Computed values

crystal & symmetry & method & remark & result \\
\hline
tetragonal ZrTiZnGa intermetallic & No. 119 & vdW-DF2 & doubtful: it includes the strain energy of another functional's geometry & E_form -0.21 eV/atom \\
tetragonal lanthanum rhodium nickel silicide (LaRhNiSi₂) & No. 119 & MACE-MPA-0 (machine-learned potential) & - & B0 109 GPa \\